At the HSE06 level, a (100)-oriented BaLaNiRuO$_{6}$ surface (space group I-4, no. 82) (5.5 Å thick) (remark: doubtful: the run may have ended in a false, metastable or unconverged electronic or spin state) shows a surface energy of 1.1 J/m².
According to r²SCAN, a (100)-oriented Cd$_{3}$Hg$_{2}$S$_{4}$Se surface (space group I-4m2, no. 119) (8.3 Å thick) has a surface energy of 0.3 J/m².
At the HSE06 level, a (11-20)-oriented ScCu$_{4}$P$_{2}$ surface (space group R-3m, no. 166) (9.8 Å thick) (remark: doubtful: it includes the strain energy of another functional's geometry) shows a surface energy of 1.2 J/m².
According to PET-OMat-S (machine-learned potential), a (010)-oriented TiBi$_{2}$ surface (space group Fddd, no. 70) (7.6 Å thick) has a surface energy of 0.6 J/m².
According to r²SCAN, a (10-10)-oriented LaPdPb surface (space group P-62m, no. 189) (13.4 Å thick) has a surface energy of 1.0 J/m².
At the HSE06 level, a (100)-oriented BaMg$_{3}$Ga$_{2}$ surface (space group C2/m, no. 12) (7.7 Å thick) (remark: doubtful: it includes the strain energy of another functional's geometry) shows a surface energy of 0.7 J/m².
According to r²SCAN, the (010) surface of Co2PtNi3 (space group Amm2) (7.7 Å film) has a surface energy of 2.3 J/m².
According to PET-MAD-S 1.6 (machine-learned potential), the (11-20) surface of BaAuZnIn (space group R3m) (4.5 Å film) has a surface energy of 0.7 J/m².
At the HSE06 level, a (101)-oriented Ru$_{2}$ZnAl$_{3}$ surface (space group P4/mmm, no. 123) (11.7 Å thick) (remark: doubtful: it includes the strain energy of another functional's geometry) shows a surface energy of 2.4 J/m².
According to r²SCAN, a (100)-oriented TiIn$_{3}$ surface (space group I4/mmm, no. 139) (8.3 Å thick) has a surface energy of 1.1 J/m².
According to r2SCAN+SOC, the (10-11) surface of Ir3Rh3Pt (space group R-3) (11.2 Å film) (remark: doubtful: it includes the strain energy of another functional's geometry) has a surface energy of 2.7 J/m².
According to LDA, a (100)-oriented ZrPd$_{3}$ surface (space group I4/mmm, no. 139) (5.9 Å thick) (remark: doubtful: it includes the strain energy of another functional's geometry) has a surface energy of 2.3 J/m².
According to PBEsol, a (100)-oriented ZrTi$_{3}$Ge$_{2}$ surface (space group I4mm, no. 107) (7.4 Å thick) has a surface energy of 2.2 J/m².
According to EAM (force field), the (100) surface of Ni5Cu6 (space group C2/m) (12.2 Å film) has a surface energy of 2.9 J/m².
According to r2SCAN+rVV10+SOC, a (010)-oriented Sn$_{2}$Te$_{5}$ surface (space group C2/m, no. 12) (10.7 Å thick) (remark: doubtful: it includes the strain energy of another functional's geometry) has a surface energy of 0.4 J/m².
At the PBEsol level, a (100)-oriented Nb$_{4}$WSi$_{3}$ surface (space group I4/mcm, no. 140) (9.9 Å thick) shows a surface energy of 2.8 J/m².